Calculated properties

rev-vdW-DF2 run on Q³ α-cristobalite SiO₂(101) surface (4.9 SiOH nm⁻²), band of the C-H stretch of CH bonded to two C and O (3 modes per cell) at the reacting site after the step O-H* + Hf(OiPr)4 → O-Hf(OiPr)3* + iPrOH, in-plane cell area of 1.6 nm² (remark: the product may have lower forms) finished: bond length averaged over the stretching bonds = 1.109 Å
hybrid DFT (HSE06) run on monoclinic ordered Sc₀.₁₂₅Al₀.₈₇₅N in Cm, Pdᵢ, ordered alloy (remark: a lower state may be missing; not converged with the cell's size; less sure for a partly filled d or f shell; a charge may not be stable; the host's gap may be too narrow; this method missed its lab check) finished: charge-state transition level (2-/0) referenced to the VBM = 5.22 eV, charge-state transition level (2-/0) under the CBM = 0.12 eV
DFT (r2SCAN) run on TiAl3 in I4/mmm, Y on Ti's site (remark: not checked against measurements) finished: defect formation energy of dissolved Y, chemical potentials fixed by bulk Y and bulk Ti = 1.23 eV
rev-vdW-DF2 run on Ni(CH₃N(CH₂)CH₂CH₂N(CH₃)CH₃)Cl₂/Ni₂Al₃(10-11) (Al-terminated) finished: minimum bond length from adsorbed-species nickel to surface aluminum = 2.35 Å, minimum bond length from adsorbed-species carbon to surface aluminum = 2.06 Å, minimum bond length from adsorbed-species nitrogen to surface aluminum = 2.16 Å, minimum bond length from adsorbed-species chlorine to surface aluminum = 2.30 Å, max. C-N bond length (adsorbate) = 1.53 Å, intramolecular C–C bond length of the adsorbed species = 1.52 Å
RPBE ΔSCF on r2SCAN+rVV10 geometries run on clean (110) surface of tungsten, Ti atom (in C4H12N2Ti; bonded to 2 N, and to 3 W of the surface) of the adsorbed product of the step Ti(NMe2)3* → Ti(NMe2)2* + NMe2* (earlier: Ti(NMe2)4 dissociates at its bond to NMe2), at a coverage of 0.88/nm² (remark: its lab check passed, but had no case like this; its calibration, in a metal, may not carry over; the product may have lower forms; less sure for a transition metal in a compound) finished: BE(Ti 2p3/2) relative to the Fermi edge with single-line experimental calibration = 454.04 eV
optB88-vdW//rev-vdW-DF2 run on the reaction Al(C2H5)3* → Al(C2H5)2* + C2H5* on Al-terminated RuAl(100) precovered with 2.5 Me-amd per nm², 1.61 nm² cell, Me-amd: N,N'-dimethylacetamidinate (remark: the same calculation in rev-vdW-DF2 missed its lab check on clean surfaces' barriers; the layer rearranges into a higher form than its reference, and a lower one may exist; the clean surface's cell may differ in width) finished: change in apparent activation energy relative to the clean surface, both measured from the gas phase = 0.68 eV
hybrid DFT (HSE06) run on diamond cubic Si in Fd-3m, B on Si's site next to Te on Si's site, charge 0, spin 1/2, about Cs symmetry, nucleus: Si with 4 Si at 2.35 to 2.36 Å, 5.78 Å from the atom with the most spin, mean of 4 alike (remark: the cell is far too small for this state; sensitive to the k-mesh; the isotropic part lacks core polarization) finished: ²⁹Si isotropic hyperfine coupling constant = -19.2 MHz, ²⁹Si dipolar hyperfine coupling T (A∥ = a_iso + 2T) = -0.26 MHz
harmonic transition-state theory on RPBE//rev-vdW-DF2 run on HCOOH* dissociation to COOH* + H* on CH₃/Ru(0001) with 5.9 CH₃ species/nm², in-plane cell area 1.02 nm² finished: log10 of the forward rate constant in s⁻¹ at 200 °C = 5.5, log10 of the forward rate constant in s⁻¹ at 300 °C = 6.7, log10 of the forward rate constant in s⁻¹ at 400 °C = 7.6, common logarithm of the rate constant of the back reaction in s⁻¹ per site, at 300 °C and unit coverages = 0.1
DD-PBE0 on HSE06 geometries run on cubic Y2O3 in Ia-3, Zn on Y's site, charge +1, spin 1, on the Y site with 6 O at a mean 2.28 Å, about C2 symmetry, nucleus: Y with 6 O at 2.24 to 2.33 Å, 2.26 Å from the atom with the most spin, mean of 2 alike (remark: a lower, rearranged state exists) finished: Voronoi atomic spin population ρ = -0.012 electrons
TASK run on V_O near the interface of orthorhombic Hf₀.₅Zr₀.₅O₂ with its (100) face on amorphous SiO₂, located 1.8 Å inside the orthorhombic Hf₀.₅Zr₀.₅O₂ layer from interface 1 (remark: one site in one model; the same calculation in HSE06 missed its lab check) finished: ε(0/-2) − E_VBM (orthorhombic Hf₀.₅Zr₀.₅O₂) = 4.82 eV
DFT (r2SCAN) run on amorphous In-Ga-Zn oxide (In:Ga:Zn = 2:3:1), Ga atom (bonded to 5 O; 3.75 Å from the defect) at an O vacancy (charge +2; the missing O was bonded to 1 In and 2 Ga; nearest metals In at 2.0 Å, Ga at 2.3 Å, Ga at 2.5 Å, Ga at 3.5 Å and Ga at 3.7 Å) (remark: such values missed their lab check; a learned potential made the glass; includes a lasting rearrangement of the glass) finished: ⁷¹Ga C_Q = 29.1 MHz, η_Q = 0.41
PBEsol on HSE06 geometries run on baddeleyite (zirconium oxide), nearest-neighbor Sc(Zr)–Hᵢ pair, charge -1, spin 1/2, about C1 symmetry, nucleus: Sc with 7 O at 2.09 to 2.23 Å and 1 H at 2.27 Å, part of the defect, 4.18 Å from the atom with the most spin (remark: not checked against measurements; this charge is never the stable one) finished: eQV_zz/h at the ⁴⁵Sc nucleus = 5.89 MHz
harmonic transition-state theory on r2SCAN+rVV10//rev-vdW-DF2 run on reaction HfH(NH2)CpCl* → HfH(NH2)Cl* + (Cp)* on Hf/N-terminated HfN(100) (remark: the same calculation in rev-vdW-DF2 missed its lab check on barriers) finished: log10 of the forward rate constant in s⁻¹ at 200 °C = -6.9, log10 of the forward rate constant in s⁻¹ at 300 °C = -3.4, log10 of the forward rate constant in s⁻¹ at 400 °C = -0.9, common logarithm of the rate constant of the back reaction in s⁻¹ per site, at 300 °C and unit coverages = 1.7
optB88-vdW//rev-vdW-DF2 run on reaction Ni(CH3N(CH3)CH2CHN(CH3)CH3)Cl2* → NiCl2* + CH3N(CH3)CH2CHN(CH3)CH3* on Ni/Si-terminated NiSi(010) (axes b < a < c) (remark: this method puts whole depositions too far uphill) finished: ΔE_r (each adsorbed species calculated separately) = -0.84 eV
DFT (PBEsol) run on polar orthorhombic (Pca21) HfO2 with Be on 3.12% of the cation sites and compensating vacancies on 1.56% of the O sites, clamped to the polar phase's (001) plane at +2% biaxial strain, in its own lowest orientation, one quasi-random Hf31BeO63 cell (remark: not checked against measurements) finished: smallest pseudocubic lattice constant = 4.965 Å, intermediate pseudocubic lattice parameter = 5.133 Å, pseudocubic long-axis length = 5.334 Å
HSE06 ΔSCF on r2SCAN geometries run on amorphous In-Ga-Zn oxide (In:Ga:Zn = 3:1:1), O atom (neighbours In at 2.02 Å (which has 5 O), In at 2.07 Å (5 O), In at 2.31 Å (5 O); 2.58 Å from the defect) at interstitial H (charge -1; as H on metal; nearest metals Zn at 1.6 Å, In at 2.3 Å, In at 2.6 Å, Zn at 3.7 Å and Ga at 3.7 Å) (remark: not checked against measurements; a learned potential made the glass; usually not the lowest form at this charge; includes a lasting rearrangement of the glass; without the cell's charged background, about 0.2 eV higher per unit of positive charge) finished: O 1s core-level binding energy shift relative to the O average in the defect-free film = -0.55 eV